Simulation summary

We ran DFT (PBE) on L10 NiCu (110) (7.0 Å slab) and found that its surface energy is 2.15 J m⁻².
When CoAl₃ (11-20) in R-3m, #166 (5.6 Å slab) is calculated with PET-OMat-S (machine-learned potential), the surface energy is 1.35 J m⁻².
We ran DFT (PBEsol) on PbMgSSe (11-20) in R3m, #160 (4.0 Å slab) and found that its surface energy is 0.30 J m⁻².
We ran MEAM (force field) on NiCoAl (110) in F-43m, #216 (5.8 Å slab) and found that its surface energy is 1.20 J m⁻².
When Pd₂GeSi (100) in Pmn2₁, #31 (3.5 Å slab) is calculated with r2SCAN meta-GGA (remark: doubtful: it includes the strain energy of another functional's geometry), the surface energy is 1.18 J m⁻².
We ran r2SCAN+rVV10+SOC on hexagonal Na₃Bi (0001) in P6₃/mmc, #194 (8.4 Å slab) (remark: doubtful: it includes the strain energy of another functional's geometry) and found that its surface energy is 0.43 J m⁻².
We ran BLYP on L12 ZrIr₃ (111) (6.9 Å slab) (remark: doubtful: it includes the strain energy of another functional's geometry) and found that its surface energy is 2.00 J m⁻².
When the (110) surface of FeCoPtNi in P4mm (3.7 Å film) is calculated with PET-OMat-S (machine-learned potential), the surface energy is 2.16 J m⁻².
When the (010) surface of Ge2SiC in Cm (7.9 Å film) is calculated with DFT (PBEsol), the surface energy is 1.07 J m⁻².
We ran RPBE on the (001) surface of VW2Si6 in Fmmm (6.8 Å film) (remark: doubtful: it includes the strain energy of another functional's geometry) and found that its surface energy is 2.11 J m⁻².
When the (11-20) surface of PbCdSSe in R3m (4.1 Å film) is calculated with DFT (PBE), the surface energy is 0.14 J m⁻².
When D022 TiAl₃ (100) (7.6 Å slab) is calculated with DFT-LDA, the surface energy is 2.06 J m⁻².
When PtAu₂Cu₉ (0001) in P-3m1, #164 (12.8 Å slab) is calculated with EAM (force field), the surface energy is 1.33 J m⁻².
When theta-Al₂O₃ (001) (16.4 Å slab) is calculated with PET-MAD-S 1.6 (machine-learned potential), the surface energy is 1.72 J m⁻². Experiment gives Al2O3 (phase not stated) a mean surface energy of 0.905 J/m² (polycrystal).
When ZrV₂CN₂ (11-20) in P3m1, #156 (9.1 Å slab) is calculated with r2SCAN meta-GGA, the surface energy is 2.16 J m⁻².
When FePt₂Hg (110) in P4/mmm, #123 (4.1 Å slab) is calculated with DFT (PBE), the surface energy is 1.34 J m⁻².
When Pd (111) (8.9 Å slab) is calculated with r2SCAN+SOC (remark: doubtful: it includes the strain energy of another functional's geometry), the surface energy is 1.54 J m⁻². In experiments on Pd (fcc, Fm-3m), the mean surface energy is 2.1 J/m².
We ran PET-OMAD-S (machine-learned potential) on Ge₂N₂O (010) in Cmc2₁, #36 (5.8 Å slab) and found that its surface energy is 1.56 J m⁻².
When In₂NP (11-20) in P3m1, #156 (3.8 Å slab) is calculated with PET-OMAD-S (machine-learned potential), the surface energy is 0.47 J m⁻².
We ran PBE+D3(BJ) on the (010) surface of orthorhombic MgSiN2 in Pna21 (16.2 Å film) (remark: doubtful: it includes the strain energy of another functional's geometry) and found that its surface energy is 2.43 J m⁻².
We ran DFT (PBEsol) on AgS (010) in C2/c, #15 (6.4 Å slab) and found that its surface energy is 0.83 J m⁻².
We ran DFT (PBEsol) on WC-type NbN (11-20) (4.4 Å slab) and found that its surface energy is 3.25 J m⁻².
We ran SevenNet-0 (machine-learned potential) on MgZn₄O₅ (100) in C2/m, #12 (13.0 Å slab) and found that its surface energy is 1.61 J m⁻².
We ran DFT (PBEsol) on α-Zr (11-20) in P6₃/mmc, #194 (4.8 Å slab) (remark: doubtful: it includes the strain energy of another functional's geometry) and found that its surface energy is 1.97 J m⁻². Experiment gives Zr (α (hcp), P63/mmc) a mean surface energy of 1.9 J/m².
When the (100) surface of AuIn4 in C2/m (12.3 Å film) is calculated with PET-OMat-S (machine-learned potential), the surface energy is 0.35 J m⁻².
We ran r2SCAN meta-GGA on In₂AlAs₂Sb (100) in Imm2, #44 (4.3 Å slab) and found that its surface energy is 0.48 J m⁻².
When the (001) facet of erlichmanite (OsS₂) (11.2 Å slab) is calculated with r2SCAN meta-GGA, the surface energy is 1.49 J m⁻².
When the (110) surface of rutile TiO2 in P42/mnm (16.2 Å film) is calculated with DFT (PBE) (remark: doubtful: it includes the strain energy of another functional's geometry), the surface energy is 0.52 J m⁻². Measurements on TiO2 (rutile, P42/mnm) find a mean surface energy of 2.2 J/m² (surface enthalpy).
When Hg₂SeTe (11-20) in R3m, #160 (9.0 Å slab) is calculated with PET-MAD-S 1.6 (machine-learned potential), the surface energy is 0.17 J m⁻².
We ran DFT (PBE) on the (0001) surface of hcp Sc in P63/mmc (20.3 Å film) (remark: doubtful: it includes the strain energy of another functional's geometry) and found that its surface energy is 1.28 J m⁻².
When S (001) in Cmmm, #65 (10.3 Å slab) is calculated with DFT (PBE), the surface energy is -0.05 J m⁻².
We ran SevenNet-0 (machine-learned potential) on wurtzite InSb (11-20) (11.7 Å slab) and found that its surface energy is 0.29 J m⁻².